Simulation summary

1. Au in #225, Cl interstitial defect, lowest-energy site, Cl coordinated by 4 Au: r2SCAN meta-GGA nearest Cl–Au separation 2.40 Å, distance between the Cl atom and the closest Au site of the perfect lattice 1.79 Å